Simulation summary

At the binary-encounter-Bethe (BEB) theory on Hartree-Fock orbitals with an ωB97M-V threshold level, gaseous HfCp2 (name: bis(cyclopentadienyl)hafnium) (remark: not checked against measurements; Hartree-Fock's electronic state may differ from DFT's; a ground state's spin is unsure) shows a peak electron-impact total ionization cross section (TICS) of 27.5 Å² and an electron energy at which the ionization cross section peaks of 68 eV.

According to rev-vdW-DF2, an adlayer of CO on Ru/Si-terminated CsCl-type RuSi(110) (0.97 nm² cell) (remark: not checked against measurements) has a mean adsorption energy per adsorbate at 1.0 per nm² (negative values mean binding) of -1.77 eV, a mean adsorption energy per adsorbate at 4.1 per nm² (negative values mean binding) of -1.71 eV, a mean adsorption energy per adsorbate at 6.2 per nm² (negative values mean binding) of -1.65 eV, a mean adsorption energy per adsorbate at 8.2 per nm² (negative values mean binding) of -1.57 eV, a mean adsorption energy per adsorbate at 9.3 per nm² (negative values mean binding) of -1.41 eV and a mean adsorption energy per adsorbate at 10.3 per nm² (negative values mean binding) of -1.27 eV.

At the PBEsol on r2SCAN+rVV10 geometries level, the Pt(001)/P4mm-PbTiO₃(001)/Pt(001) junction in short circuit (17 cation planes thick, ending in PbO, fcc Pt strained to fit the film, single domain, with Ba in place of all the outermost cations at its top interface, polarized away from the top interface) (remark: not checked against measurements; an interface reacted) shows an internal electric field along the film normal (positive along the polarization) of -1.5 MV/cm.

According to PW6B95-D3(BJ) on a saddle from the learned potential OrbMol-v2, the gas-phase silylation Ir(CH2CHCH2)(CO)3 + SiH4 → Ir(SiH3)(CO)3 + CH3CHCH2 (remark: not checked against measurements; DFT didn't confirm this saddle) has a zero-point-exclusive TS energy relative to the reactants at infinite separation (S = 0 path, elementary step 1 of 2) of 40.4 kJ/mol.

At the HSE06 on r2SCAN geometries level, the 14 Ga atoms in amorphous In-Ga-Zn oxide (In:Ga:Zn = 2:1:2) (defect-free, quenched sample 1) (remark: such values missed their lab check; a learned potential made the glass) shows an all-site mean magnitude of C_Q (eQV_zz/h) for ⁷¹Ga of 16.1 MHz, a mean gallium-71 quadrupolar coupling magnitude C_Q for the 9 atoms with 4 oxygen nearest neighbours of 15.4 MHz and a mean gallium-71 quadrupolar coupling magnitude C_Q for the 5 atoms with 5 oxygen nearest neighbours of 17.3 MHz.

According to PBE0-D3(BJ)//ωB97X-D3(BJ), the gas-phase conversion of TiBr₄ to Ti(SiHCl₂)Br₃ via silylation by SiH₂Cl₂ with release of HBr (remark: not checked against measurements) has an activation enthalpy ΔH‡ at 298 K for the singlet pathway from isolated reactants of 170.9 kJ/mol.

According to r2SCAN, a Ga atom (bonded to 4 O; 3.27 Å from the defect) at interstitial H (charge -1; as H on metal; nearest metals Ga at 1.5 Å, Ga at 2.1 Å, In at 2.8 Å, Ga at 2.8 Å and In at 2.9 Å) in amorphous In-Ga-O with In:Ga = 1:2 (remark: such values missed their lab check; a learned potential made the glass; usually not the lowest form at this charge) has a C_Q(⁷¹Ga) of 13.6 MHz and an asymmetry ηQ of the quadrupole coupling tensor of 0.67.

According to ωB97M-V//ωB97X-D3(BJ), gaseous Ru(PF3)2⁻ (anion of: bis(trifluorophosphine)ruthenium) has a GS spin multiplicity of 2.

According to PBE0-D3(BJ)//ωB97X-D3(BJ), gaseous Ti(NH2)4 (name: tetraamidotitanium) (remark: not checked against measurements) has an ionisation energy (vertical) of 8.63 eV, an AIE of 7.90 eV, an electron affinity (adiabatic) of 0.11 eV and a first VDE of the corresponding monoanion of 0.70 eV.

According to r2SCAN, decohesion at a (111) layer of vanadium atoms substituting for aluminum in cubic Al (Fm-3m) (vanadium sheet concentration 3.63/nm², equivalent to 1 in every 4 primitive planar cells, neutral supercell, split at an interlayer distance of 2.30 Å) has a largest local moment μ_max for a cleavage gap opened by 0.25 Å without relaxation of 1.64 Bohr magnetons, a largest local moment μ_max for a cleavage gap opened by 0.45 Å without relaxation of 1.71 Bohr magnetons, a largest local moment μ_max for a cleavage gap opened by 0.51 Å without relaxation of 1.73 Bohr magnetons, a largest local moment μ_max for a cleavage gap opened by 0.65 Å without relaxation of 1.77 Bohr magnetons, a largest local moment μ_max for a cleavage gap opened by 0.9 Å without relaxation of 1.82 Bohr magnetons and a largest local moment μ_max for a cleavage gap opened by 1.4 Å without relaxation of 1.88 Bohr magnetons.

At the r2SCAN level, zinc blende Ga0.75Sc0.25N with In on 12.5% of the cation sites (stress-free, one quasi-random Ga30Sc12In6N48 cell) (remark: not checked against measurements) shows an energy relative to the wurtzite phase of 50.3 meV per formula unit.

At the r2SCAN+rVV10 level, the reaction SiH3CH3(g) → SiH2CH3* + H* (dissociative adsorption) at the two atoms of the upper terrace's last dimer (bare Si and bare Si) on clean Si(001)-2×1 with rebonded SB steps (4.73 nm² cell) (remark: the steps were kept buckled, though a level form with spins is lower in some methods) shows a transition-state interatomic distance of the Si–Si bond made in the reaction of 2.88 angstrom, a d(H–Si) at the TS (bond formed) of 1.60 angstrom, a R(Si-H) in the transition-state geometry, bond broken of 1.72 angstrom and a lower bound on the TS imaginary frequency of 141 cm-1.

According to HSE06 ΔSCF on r2SCAN+rVV10 geometries, a surface Hf atom (bonded to 6 O, and to Cl of the adsorbate; 1.8 Å below the adsorbate-free surface's top heavy atom) beside the adsorbed product of the step O-HfCl3* + H2O → O-HfCl2(OH)* + HCl (earlier: HfCl4 binds at O-H and loses Cl as HCl) on (-111)-oriented monoclinic HfO₂ after surface hydroxylation (2.3 × 10¹⁴ terminal and 2.3 × 10¹⁴ bridging OH groups/cm²) (0.76 nm⁻² coverage) (remark: its lab check passed, but had no case like this; the product may have lower forms; less sure for a transition metal in a compound) has a Hf 4f7/2 core-level shift with respect to the substrate line of 0.21 eV.

According to ωB97M-V//ωB97X-D3(BJ), gaseous Ru(CO)3(PMe3) (name: tricarbonyl(trimethylphosphine)ruthenium) (remark: not checked against measurements) has an ionisation energy (vertical) of 7.26 eV, an AIE of 6.25 eV, a vertical electron affinity (VEA) of 0.65 eV, an electron affinity (adiabatic) of 1.12 eV and a first VDE of the corresponding monoanion of 1.88 eV.

According to HSE06, wz-AlN:Zn,Si with 8.33% Zn and 8.33% Si as percentages of all cation sites (relaxed lattice parameters and positions (zero stress), one Al₄₀Zn₄Si₄N₄₈ SQS, no configurational averaging) (remark: the same calculation in r2SCAN+rVV10 missed its lab check) has a high-frequency relative permittivity ε∞ perpendicular to c of 4.24 and a high-frequency dielectric constant parallel to the c axis of 4.44.

At the B2GP-PLYP-D3(BJ)//ωB97X-D3(BJ) level, gaseous BrO2 (name: bromine dioxide) (remark: not checked against measurements) shows an ionisation energy (vertical) of 11.03 eV, an AIE of 11.03 eV, a vertical electron affinity (VEA) of 2.05 eV, an electron affinity (adiabatic) of 2.36 eV and a first VDE of the corresponding monoanion of 2.44 eV.